Simulation summary

HSE06-D3(BJ)//r²SCAN+rVV10 gives the etch step (*Ge)2(*GeBr)GeBr + F(g) → (*Ge)2GeBrF + *GeBr• (F• breaking the Ge-Ge dimer bond) on dimer-reconstructed Ge(100)-(2×1) surface with each dimer atom capped by one Br (1.28 nm² slab cell) (remark: not checked against measurements) a ΔE from the separated reactants to the product of -2.56 eV and a best-site reaction energy, ΔEr, with the separated reactants as the zero of energy of -2.98 eV.
RPBE//r²SCAN+rVV10 gives the reaction Ga(C2H5)2* → GaC2H5* + H* + C2H4(g) (β-hydride elimination; the group's β H atom goes to a surface In atom that is bonded to its site) at two bonded surface atoms (In-H and As-Ga(C2H5)2) on InAs (110) surface, otherwise clean (in-plane supercell area 1.57 nm²) (remark: not checked against measurements) a reaction energy ΔEr to the isolated products of 0.95 eV, a pre-desorption reaction energy (to adsorbed products) of 1.06 eV and a desorption energy E_des (gaseous product) of -0.11 eV.